First-principles data

When S on As's site with added H near the interface of Al2O3 on As-terminated In0.5Ga0.5As(001) (d = 4.0 Å into In0.5Ga0.5As, interface 1: upper As-term. In0.5Ga0.5As(001)/Al2O3) is calculated with HSE06 (remark: one site in one model; not checked against measurements), the ΔE_rxn for passivation at EF = (EC + EV)/2 of In0.5Ga0.5As (molecular H2 reservoir, negative = exothermic) is 0.56 eV.
We ran r2SCAN on a Si dangling bond (backed by two Si and one O) with added H near the interface of SiO2 on Si0.75Ge0.25(001) strained to Si (0.8 Å into the Si0.75Ge0.25 from interface 2) (remark: one site in one model; a lower structure may be missing; the same calculation in HSE06 missed its lab check) and found that its ΔE_rxn for passivation at EF = (EC + EV)/2 of Si0.75Ge0.25 (molecular H2 reservoir, negative = exothermic) is -1.03 eV.
When an O vacancy with added 2 H near the interface of SiO2 on Si(001) (model 3) (distance from interface 1 into the amorphous SiO2: 1.8 Å) is calculated with HISS (remark: one site in one model; its depth differs with its charge; not checked against measurements), the energy change on passivation, with atoms exchanged with H2 molecules and the Fermi level at the centre of the silicon band gap (negative if energy is released) is -0.83 eV.
When an N dangling bond (backed by two Si) with added H near the interface of Si3N4 on the polar faces of Al0.25Ga0.75N (2.6 Å into the amorphous Si3N4 from interface 2, the N face, (000-1), of Al0.25Ga0.75N against Si3N4) is calculated with HISS (remark: one site in one model; a lower structure may be missing; not checked against measurements), the ΔE_rxn for passivation at EF = (EC + EV)/2 of Al0.25Ga0.75N (molecular H2 reservoir, negative = exothermic) is -1.84 eV.
When a dangling bond on a Si atom back-bonded to three Si atoms, with H added, near the interface between HfSiO4 and Si(001) (0.7 Å beneath the top (001) surface of Si in contact with HfSiO4, interface 1) is calculated with HISS (remark: one site in one model; a lower structure may be missing; the same calculation in HSE06 missed its lab check), the energy change on passivation, with atoms exchanged with H2 molecules and the Fermi level at the centre of the silicon band gap (negative if energy is released) is -1.22 eV.
We ran HSE06 on a Si vacancy with added 2 H near the interface of nitrided SiO2 on 4H-SiC(11-20) (2.2 Å into the 4H-SiC from interface 1) (remark: one site in one model; the defect moves or rebonds away from this site; includes a wider rearrangement of the stack; not checked against measurements) and found that its ΔE_rxn of passivation by atom exchange with molecular H2 (< 0 if exothermic, mid-gap Fermi level in 4H-SiC) is -3.03 eV.
When V_O–2H complex near the interface of a-HfO2 on a-Al2O3 (distance from interface 1 into the amorphous Al2O3: 0.1 Å) is calculated with HISS (remark: one site in one model; the defect moves or rebonds away from this site; a lower structure may be missing; the passivant doesn't stay bonded at the defect; its depth differs with its charge; not checked against measurements), the passivation energy with respect to molecular H2 for EF at midgap of amorphous HfO2 (exothermic < 0) is -0.20 eV.
We ran HISS on V_O + H near the Al2O3/GaN(0001) interface (4.8 Å into amorphous Al2O3 from interface 1 (Ga face, (0001), of GaN)) (remark: one site in one model; includes a wider rearrangement of the stack; the defect moves or rebonds away from this site; a lower structure may be missing; the passivant doesn't stay bonded at the defect; not checked against measurements) and found that its ΔE_rxn for passivation at EF = (EC + EV)/2 of GaN (molecular H2 reservoir, negative = exothermic) is 0.23 eV.